{"compound": "perovskite SrTiO₃ with 2 Sr replaced by La and 2 Ti by Ga in a supercell of 8 formula units", "system": "one quasi-random cell, stress-free, space group Amm2, pseudocubic axes a ≤ b ≤ c", "method": "r2SCAN+rVV10", "remark": "not checked against measurements; its symmetry isn't settled", "cell parameter a [Å]": 3.879, "cell length b [Å]": 3.899, "lattice parameter c [Å]": 3.899, "volume per f.u. [Å3]": 58.96, "average cation–anion–cation bond angle between linked octahedra [deg]": 168.6, "maximum angular distortion of the unit cell from 90° [deg]": 0.2}
{"compound": "amorphous In-Ga-Zn-O (In:Ga:Zn = 1:3:2)", "system": "O atom (bonded to 1 In, 1 Ga and 1 Zn; 3.31 Å from the defect) at an O vacancy (charge 0; the missing O was bonded to 3 In and 1 Ga; nearest metals Ga at 1.7 Å, In at 2.2 Å, In at 2.5 Å, In at 2.6 Å and Zn at 3.1 Å)", "method": "r2SCAN meta-GGA", "remark": "not checked against measurements; a learned potential made the glass; with the core hole its sign may differ", "initial-state oxygen 1s core-electron binding energy minus its mean value in the film without defects [eV]": -0.34, "initial-state O 1s core-level binding energy shift relative to the same atom in the defect-free structure [eV]": -0.07}
{"compound": "HNMe2 adsorbed on Si(111), with one CH3 on each top Si atom", "system": "molecular adsorption, coverage 0.87 nm⁻²", "method": "r2SCAN+rVV10", "remark": "not checked against measurements", "ΔE_ads (negative means binding) [eV]": -0.29}
{"compound": "amorphous In-Ga-O with In:Ga = 1:1", "system": "O atom (bonded to 3 Ga; 2.79 Å from the defect) at an O vacancy holding one H (charge +1; as H on metal; the missing O was bonded to 1 In and 2 Ga; nearest metals Ga at 1.8 Å, In at 2.0 Å, Ga at 2.7 Å, Ga at 3.0 Å and In at 3.2 Å)", "method": "HSE06 on r2SCAN geometries", "remark": "such values missed their lab check; a learned potential made the glass", "electric quadrupole coupling constant C_Q of the O-17 nucleus [MHz]": 6.30}
{"compound": "NiSi₂", "space_group": "Fm-3m", "system": "freestanding 1.86-nm-thick (111)-oriented thin film, 18-atomic-layer slab, both surfaces Si-terminated, unrelaxed spacing of 0.78 Å to the subsurface Ni layer, T = 300 K, transport along [1-21]", "method": "RPBE on rescaled r2SCAN geometries", "remark": "not checked against measurements", "conductance per unit width in the ballistic limit [G₀/nm]": 13.2, "ballistic electrical conductance divided by cross-section area [×10¹⁵ S/m²]": 0.541, "ballistic conductance per unit area normalised by its bulk value": 0.872, "σ/σ_bulk (same constant τ)": 0.649}
{"compound": "zinc blende BP", "system": "C on the B site, q = +1, defect density 1×10²⁰ cm⁻³, RTA at 300 K, without phonon-carrier scattering", "method": "HSE06 (partly with r2SCAN force constants) + T-matrix and Boltzmann transport", "remark": "the same calculation in r2SCAN missed its lab check on dopants that give free carriers", "frequency at which the cumulative κL reaches 50% of its total [THz]": 5.5, "cutoff phonon mean free path for 50% accumulation of κ_lat [nm]": 630}
{"compound": "α-AlF3(01-12) at its fivefold site", "system": "reaction Al(NH3)2* + 3 F* → Al vacancy + AlF3(NH3)2(g) at a top Al atom (originally bonded to 5 F), 1.92 nm² cell", "method": "HSE06-D3(BJ)//r2SCAN+rVV10", "remark": "not checked against measurements; a state may be metastable", "desorption energy of the volatile etch product [eV]": 4.49}
{"compound": "InIrLi₂", "space_group": "F-43m", "system": "(111) surface orientation, in-plane transport direction orthogonal to [10-1], no grain boundaries, purely diffuse surface scattering", "method": "r2SCAN + a Boltzmann size-effect model", "remark": "not checked against measurements; its bulk resistivity comes from a calculation that missed its lab check", "ρ_film (5 nm, 295 K) [μΩ·cm]": 17.1, "ρ_film (10 nm, 295 K) [μΩ·cm]": 12.6, "ρ_film (20 nm, 295 K) [μΩ·cm]": 10.1}
{"compound": "Au₂Ga₂In", "space_group": "P6₃/mmc", "system": "crystal structure from r2SCAN", "method": "r2SCAN with spin–orbit coupling", "(ρ₀λ)_a, constant mean free path [×10⁻¹⁶ Ω m²]": 10.5, "ρλ along the c axis at constant λ [×10⁻¹⁶ Ω m²]": 22.8, "ρλ product (constant mean free path, from the direction-averaged conductivity) [×10⁻¹⁶ Ω m²]": 12.8}
{"compound": "reaction Ru(cymene)(chd)* → Ru(cyclo[CH2CHCHCHCHCH])(cymene)* + H* on Ru(0001) precovered with 5.0 H per nm²", "system": "1.59 nm² cell, chd: 1,3-cyclohexadiene, cymene: p-cymene", "method": "RPBE//rev-vdW-DF2", "remark": "the search may have missed a lower arrangement of the layer; any barrier to entering the layer is left out", "transition-state energy referenced to the vapour-phase reactant [eV]": 1.30}
{"compound": "wurtzite-type AlN with Y substituting 25% of the cations in c-axis-oriented columns", "system": "free of stress, Al₃₆Y₁₂N₄₈ per cell, easiest unconstrained route found for 180° polarization switching in 48 formula units", "method": "r2SCAN meta-GGA", "remark": "not checked against measurements", "transition-state energy for polarization switching, relative to the initial polar state [meV per formula unit]": 74.8}
{"compound": "monoclinic O₂Zr", "space_group": "P2₁/c", "system": "O vacancy, charge -1, spin 1/2, on the O site with 4 Zr at a mean 2.21 Å, about C1 symmetry, nucleus: O with 4 Zr at 2.13 to 2.30 Å, 3.94 Å from the atom with the most spin", "method": "DD-PBE0 on HSE06 geometries", "a_iso(¹⁷O) [MHz]": -2.16, "¹⁷O anisotropic hfi parameter (A∥ − a)/2 [MHz]": -3.51, "¹⁷O CQ [MHz]": -1.33, "spin-up minus spin-down electron count in the atom's Voronoi cell [electrons]": 0.045}
{"compound": "the gas-phase reaction LaMe3 + NH3 → LaMe2(NH2) + CH4", "method": "CCSD(T)//PBE0-D3(BJ)", "remark": "not checked against measurements; the reactants first form a complex; the barrier from the reactants' complex may be much higher", "single-step enthalpy barrier at 298 K from separated reactants [kJ/mol]": -41.1}
{"compound": "diamond-cubic Ge", "system": "substitutional In dopant, at the measured lattice, charge -1, atom: Ge with 3 Ge at 2.43 Å and 1 In at 2.55 Å, 2.6 Å from the defect", "method": "PBEsol ΔSCF on r2SCAN geometries", "remark": "such values missed their lab check; one k-point can split like atoms by about 0.3 eV", "change in germanium 2p binding energy from its perfect-crystal value [eV]": -0.55}
{"compound": "cubic AsB", "space_group": "F-43m", "system": "Mg on the B site", "method": "r2SCAN with HSE06 band edges", "remark": "a further charge may be stable; this method missed its lab check", "highest stable defect charge state [e]": 0.00, "lower limit of the stable charge states [e]": -1}
{"compound": "amorphous In-Zn-O with In:Zn = 1:2", "system": "metal atom (of those within 4 Å) whose 1s level changes most at interstitial H (charge +1)", "method": "r2SCAN meta-GGA", "remark": "such values missed their lab check, which had only other elements; a learned potential made the glass", "unsigned ¹¹⁵In QCC (C_Q), avg. of 4 In sites [MHz]": 219, "smallest absolute ¹¹⁵In quadrupole coupling constant C_Q among 4 sites where the atom is In [MHz]": 159, "¹¹⁵In C_Q magnitude (max. of 4 In sites) [MHz]": 285, "SD (1σ) of abs(C_Q) for ¹¹⁵In over 4 In sites [MHz]": 70}
{"compound": "bare W(110)", "system": "etch step NF3(g) → F (on 1 W) + NF2 (on 1 W) (NF3 breaking its N-F bond), 1.13 nm² cell", "method": "rev-vdW-DF2//r2SCAN+rVV10", "remark": "not checked against measurements", "reaction barrier with respect to the adsorbed reactant [eV]": -0.02, "saddle-point energy relative to the separated reactants [eV]": -0.40, "Ea,rev [eV]": 3.52, "overall activation energy, taken as the largest climb from any state to a later one [eV]": 0.00}
{"compound": "polar o-Hf₀.₅Zr₀.₅O₂ with 12.5% of the cations replaced by B and 3.12% of the O sites left vacant as compensation", "system": "zero external stress, single Hf₁₄Zr₁₄B₄O₆₂ SQS cell, concerted ferroelectric switching via tetragonal geometry", "method": "r2SCAN+rVV10", "remark": "the tetragonal structure is no minimum here, so the path may pass by others", "cell volume per cation at the saddle point [Å3]": 33.45, "calculated band gap (at the transition state) [eV]": 4.4}
{"compound": "Si₃₂C₁₆O₄₈H₃₂ model of organosilicate glass (SiCOH) in which one bridge in four is CH₂", "system": "reaction Si-O + H2 → Si-H + H-O of one molecule with one Si-O bond, scission of one 1.62 Å bond chosen for its low-energy product, with 4 O around the attacked silicon and 2 Si subtending 162° at the leaving oxygen", "method": "rev-vdW-DF2 on r2SCAN+rVV10 geometries", "remark": "not checked against measurements; the glass is a bond-switching model", "E(pre-reaction complex) − E(empty glass) − E(free molecule) [eV]": -0.07}
{"compound": "reaction Ta(CH3O)5(g) + Si2Cl6(g) → TaSi2(s) + 5 CO(g) + 9/2 H2(g) + 6 HCl(g)", "method": "ωB97M-V with measured sublimation enthalpies and rev-vdW-DF2's formation energy of the solid", "remark": "this method missed its lab check", "reaction enthalpy ΔH at T = 298 K [eV]": 11.72}
{"compound": "bare amorphous HfO₂ surface", "system": "reaction MoCl5 → MoCl4* + Cl*, slab cell with a surface area of 1.19 nm²", "method": "rev-vdW-DF2//r2SCAN+rVV10", "remark": "not checked against measurements; one patch of a glass that a learned potential made", "reaction energy from the separated reactants to the adsorbed products, with the surface annealed [eV]": -3.30}
{"compound": "alpha-Al₂O₃", "space_group": "R-3c", "system": "P on the Al site, lowest-energy structure taken separately for each charge", "method": "DD-r2SCAN", "remark": "not checked against measurements", "acceptor ionization energy (0/-1) [eV]": 7.30, "d(ET − EV)/dp, 0/-1 level [meV/GPa]": 18, "rate of change with pressure of EC − ET for the (0/-1) level [meV/GPa]": 32}
{"compound": "4H-SiC", "space_group": "P63mc", "system": "Ni on Si's site, 4H polytype, charge +1, spin 1/2, on the hexagonal site of Si, about Cs symmetry, nucleus: C with 3 Si at 1.87 to 1.88 Å and 1 Ni at 1.94 Å, 1.94 Å from the atom with the most spin", "method": "r2SCAN on HSE06 geometries", "remark": "in a test radical the isotropic part was over 25% off the all-electron value", "carbon-13 contact hyperfine coupling [MHz]": 72.8, "¹³C anisotropic hyperfine parameter b (A∥ = a + 2b) [MHz]": 24.9}
{"compound": "TaN(001)/a-SiO₂/TaN(001) stack with 4.0 extra O atoms per nm²", "system": "O atom (bonded to 2 Si at 1.64 to 1.66 Å with an angle of 134°; 5.3 Å into the amorphous SiO2 from the electrode's outer plane) in a stack", "method": "r2SCAN meta-GGA", "remark": "one small model of the interface", "ground-state net Bader charge on the oxygen atom [e]": -1.67, "number of electrons gained by the core-ionized atom in bands within ~1 eV of EF": 0.00}
{"compound": "V_O defect in the interface region of a-SiO₂ on a-InGaZnO₄, interface model 2", "system": "a-SiO₂ side, 4.4 Å from interface 1, site with 2 Si nearest neighbors", "method": "r2SCAN meta-GGA", "remark": "one site in one model; a metastable level in HSE06; a nearby site is lower; a lower state of another sort isn't counted; not converged with the cell's size; the same calculation in HSE06 missed its lab check", "(+2/+1) charge transition level above the VBM of amorphous InGaZnO₄ [eV]": 1.50}
{"compound": "one O atom on free-standing monolayer 1H-MoS2 with O in place of one S of the upper face", "method": "r2SCAN+rVV10", "remark": "barely checked against measurements", "binding energy at the most stable site (relative to the free atom, positive if bound) [eV]": 3.40, "energy relative to ½ O2 (at its deepest site) [eV]": -0.59, "energy relative to an adatom on the pristine sheet (at its deepest site) [eV]": -0.01}
{"compound": "Co(acac)2 adsorbed on Al/Co-terminated CoAl(110)", "system": "acac: acetylacetonate", "method": "rev-vdW-DF2", "remark": "this method missed its lab check", "binding energy to the surface (negative if bound) [eV]": -2.74, "E_f (vs. Co(s), CH₄(g), H₂O(g), H₂(g)) [eV]": 8.64}
{"compound": "(010)-oriented monoclinic HfO₂ between two (001)-oriented TiN electrodes", "system": "O atom (bonded to 3 Hf at 2.06 to 2.25 Å and 1 La at 2.38 Å; bonded to the added La; 4.4 Å into the monoclinic HfO2(010) from the electrode's outer plane) at La on Hf's site (2.8 Å into the monoclinic HfO2(010) from the electrode's outer plane) in a stack", "method": "LAK ΔSCF on r2SCAN geometries", "remark": "atoms' shifts narrowly missed their lab check; one small model of the interface; the stack has a lower, rebuilt form; the shift's zero is unsure by a few tenths of an eV", "ΔEB(O 1s) with respect to the mean EB 3 to 5.5 Å from the metal in monoclinic HfO₂(010) without the defect [eV]": -0.13}
{"compound": "amorphous TiO2 with 4.1 OH per nm²", "system": "reaction O-H* + MoO2Cl2 → O-MoO2Cl* + HCl at a full inhibitor layer of ethanol (bound by EtOH + OH* → C2H5O* + H2O; 4.1 per nm²), less one molecule per cell,, 1.46 nm² cell, gas at 10 Pa", "method": "transition-state theory on optB88-vdW//r2SCAN+rVV10", "remark": "not checked against measurements; from a constrained structure, not a true saddle; one patch of a glass that a learned potential made; the products lie above the transition state; with estimated vibrations", "log10 of the forward rate constant from the adsorbed state (s⁻¹) at 400 °C": 4.8}
{"compound": "gas-phase reaction Al(Me-amd)(C2H5)2 → Al(C2H5)2 + Me-amd", "system": "Me-amd: N,N'-dimethylacetamidinate", "method": "a collision-limit estimate on PBE0-D3(BJ) with Lindemann falloff", "remark": "not checked against measurements", "log10 of the upper-bound rate coefficient in s⁻¹ (300 °C, 100 Pa N₂ buffer gas)": -23.5}
{"compound": "gaseous PF5", "system": "name: phosphorus pentafluoride", "method": "binary-encounter-Bethe (BEB) theory on Hartree-Fock orbitals with an ωB97M-V threshold", "remark": "not checked against measurements; its ionization threshold is unsure", "Maxwellian electron-impact ionization rate coefficient at Te = 2 eV [m³/s]": 6.2e-18, "Maxwellian electron-impact ionization rate coefficient at Te = 3 eV [m³/s]": 1.3e-16, "Maxwellian electron-impact ionization rate coefficient at Te = 5 eV [m³/s]": 2e-15, "Maxwellian electron-impact ionization rate coefficient at Te = 10 eV [m³/s]": 2.1e-14}
{"compound": "gas-phase reaction SbMe2 → SbMe + Me", "method": "r2SCAN-D4//PBE0-D3(BJ)", "ΔH_diss(298 K) of the bond [kJ/mol]": 207.4}